First-principles data

| Compound | Space group | System | Functional | Remark | Result |
|---|---|---|---|---|---|
| Sc6ZrS8 (scandium zirconium sulfide) | Fm-3m | selenium at the sulfur position (6-fold site), 1/32 substitution | HSE | - | D(E) averaged from about 0.4 eV below to about 0.4 eV above E_F 0.410 states/eV per atom |
| La2CuAl6Si4 (lanthanum copper aluminum silicide) | R-3m | calcium at the lanthanum position, 1/8 substitution | SG4 | - | D(E) averaged from about 0.4 eV below to about 0.4 eV above E_F 0.287 states/eV per atom |
| Hf4N5 | I4/m | neutral N vacancy (5-fold site), 36-atom cell | r²SCAN | - | D(E) averaged from about 0.4 eV below to about 0.4 eV above E_F 0.203 states/eV per atom |
| Rh4Pd intermetallic | Immm | - | HSEsol | doubtful: a missing or small moment may come from starting with too little spin, or none | D(E) averaged from about 0.4 eV below to about 0.4 eV above E_F 0.972 states/eV per atom |
| TaCo2Ni intermetallic | P4/mmm | neutral cobalt vacancy defect, 32-atom supercell | r²SCAN+rVV10 | - | D(E) averaged from about 0.4 eV below to about 0.4 eV above E_F 0.408 states/eV per atom; spin polarization P close to the Fermi level -57.98 %; total spin magnetic moment of the cell 5.866 μB; largest local spin magnetic moment μ_spin 0.774 μB |
| HfZrPt2Pd4 intermetallic | P4/mmm | - | r²SCAN | - | D(E) averaged from about 0.4 eV below to about 0.4 eV above E_F 0.411 states/eV per atom; ΔE_mix vs. P4/mmm HfPtPd2 and P4/mmm ZrPtPd2 1.369 meV atom⁻¹ |
| Pd3Bi3Sb (palladium bismuth antimonide) | R-3 | - | vdW-DF-C09 | - | D(E) averaged from about 0.4 eV below to about 0.4 eV above E_F 0.470 states/eV per atom |
| Zr2CoZn intermetallic | P4/mmm | neutral zinc-on-cobalt antisite defect, 32-atom supercell | r²SCAN | - | D(E) averaged from about 0.4 eV below to about 0.4 eV above E_F 0.631 states/eV per atom; spin polarization P close to the Fermi level 5.55 %; total spin magnetic moment of the cell 2.014 μB; largest local spin magnetic moment μ_spin 1.661 μB |
| Si5C | Cmc21 | neutral fluorine interstitial, 60-atom supercell | HSE | - | D(E) averaged from about 0.4 eV below to about 0.4 eV above E_F 0.070 states/eV per atom |
| Y6Rh4Zn3Au3 intermetallic | Amm2 | - | HLE17 | - | D(E) averaged from about 0.4 eV below to about 0.4 eV above E_F 0.640 states/eV per atom |
| Mg14CuAl intermetallic | P-6m2 | neutral aluminum-on-magnesium antisite defect (next to 1 Al, 1 Cu and 10 Mg), 48-atom supercell | DFT-LDA | - | D(E) averaged from about 0.4 eV below to about 0.4 eV above E_F 0.316 states/eV per atom |
| Sr2Pt3Al4Ge (strontium platinum aluminum germanide) | P-4m2 | lead at the germanium position, 1/4 substitution | MS-PBEl | - | D(E) averaged from about 0.4 eV below to about 0.4 eV above E_F 0.474 states/eV per atom |